DFT results

Within r²SCAN + one-dimensional multiphonon theory with HSE06 coupling, Pd on Si's site in β-Si3N4 in P63/m (net spin 3 μB at charge -1 and 2 μB at charge -2) (remark: the spin is unsure; from an extrapolated curve; other routes probably dominate; such values missed their lab check badly, and real capture can be far faster) is found to have a direct multiphonon capture cross-section at 300 K (hole capture at charge -2) of 2e-20 cm².